Computed values

Compound  Space group  Case  Functional  Remark  Result
Al atom loss on electron ionization of gas-phase Al(OSiH3) (giving rearranged SiH3O⁺ + 2e⁻)  -  -  CCSD(T)//ωB97X-D3(BJ)  not checked against measurements  thermochemical threshold energy at 0 K 12.14 eV
amorphous InGaZnO4 (cooled at 3 K/ps)  -  Zn atom (bonded to 4 O; to 5 O without the defect; 3.54 Å from the defect) at interstitial H (charge -1; as a hydroxyl; nearest metals Ga at 2.4 Å, Zn at 2.6 Å, Ga at 2.6 Å, In at 2.7 Å and In at 2.9 Å)  DFT-r2SCAN  such values missed their lab check; a learned potential made the glass; metals trap two of the electrons, and in HSE06 such forms are almost never as stable as charge +1; includes a lasting rearrangement of the glass  quadrupole coupling C_Q of ⁶⁷Zn 18.1 MHz; field-gradient asymmetry η 0.87
the reaction SiF3CH3* → CH3* + SiF3* on Si-terminated C49-TiSi2(021) (axes a < c < b)  -  -  harmonic transition-state theory on rev-vdW-DF2  this method missed its lab check on barriers  log10 of the forward rate constant in s⁻¹ (200 °C) -7.5; log10 of the forward rate constant in s⁻¹ (300 °C) -4.2; log10 of the forward rate constant in s⁻¹ (400 °C) -1.9; log10 of the backward rate constant in s⁻¹ (300 °C, per site at unit coverages) -8.3; log10 of the reaction probability per collision from the gas (300 °C) -17.5
B atom transfer from adsorbed BBB to the Al-terminated RuAl(100) surface, leaving B2*  -  -  RPBE//rev-vdW-DF2  the saddle has no imaginary mode on a rigid slab  activation barrier from the adsorbed reactant 1.96 eV
orthorhombic As1 Nb1 Ni1  No. 62  r2SCAN structure, axes b < a < c  PBEsol + Boltzmann transport with a constant mean free path  the same calculation in r2SCAN missed its lab check  apparent carrier density from the size of the mean Hall coefficient at 295 K 0.473 ×10²² cm⁻³; Hall mobility at 295 K per nm of mean free path 2.86 cm²/(V s)
interstitial hydrogen near the interface between amorphous HfO2 and the underlying amorphous InGa3Zn2O8  -  6.0 Å into the amorphous HfO2 from interface 2, bonded to 1 O at charge +1, bonded to 2 Hf at charge -1, Fermi level at the VBM of amorphous InGa3Zn2O8, against H2 molecules  DFT-r2SCAN  one site in one model; not converged with the cell's size; not checked against measurements  formation energy (charge +1) -2.33 eV
Cu adatom (single) on Cu(111), top layer Cu_3Mo in composition  -  -  transition-state theory on PBEsol  not checked against measurements; the added element's arrangement is assumed  rate per path of hopping in the easiest direction (25 °C) 7e+08 s⁻¹; rate per path of hopping in the easiest direction (100 °C) 3.6e+09 s⁻¹; rate per path of hopping in the easiest direction (250 °C) 2.3e+10 s⁻¹; rate per path of hopping in the easiest direction (400 °C) 6.6e+10 s⁻¹
orthorhombic rhodium silicide (RhSi)  No. 62  (101) surface plane, outer planes as cut: Si/Si/Si/Si at depths of 0.0/0.5/1.6/2.0 Å, axes: 5.6 × 3.1 × 6.4 Å  RPBE//rev-vdW-DF2  not checked against measurements; the surface reconstructs far from this termination  work function 4.69 eV
dissociation of adsorbed SiCl3I into adsorbed SiCl2I and an adsorbed Cl atom on Si-terminated PtSi(011) (axes b < a < c)  -  -  rev-vdW-DF2  not checked against measurements  reaction energy (each species adsorbed separately) -1.54 eV
the gas-phase reaction BH2(NEtMe) → BH2(NHMe) + C2H4  -  -  CCSD(T)//PBE0-D3(BJ)  not checked against measurements  activation enthalpy at 298 K (one step) 370.5 kJ/mol
Si(111), with one H on each top Si atom  -  etch step (*Si)SiBr3 + Br2(g) → *SiBr + SiBr4(g) (Br2 breaking the last Si-Si back bond), 1.15 nm² cell  HSE06-D3(BJ)//r²SCAN+rVV10  not checked against measurements  adsorption energy before reaction (negative if bound) -0.43 eV; reaction energy (from the separated reactants to the separated products) -2.10 eV; reaction energy (from the separated reactants to the adsorbed products, before desorption) -2.56 eV; desorption energy of the gaseous product 0.46 eV
amorphous HfO2 surface with an F coverage of 6.7 nm⁻²  -  reaction Hf(HCOO)3* + F* → Hf vacancy + HfF(HCOO)3(g) at a top Hf atom (originally bonded to 5 F and 1 O), 1.19 nm² cell  rev-vdW-DF2//r²SCAN+rVV10  not checked against measurements; a state may be metastable; one patch of a glass that a learned potential made; the surface is metastable, as it has a lower form  desorption energy of the etch product 4.47 eV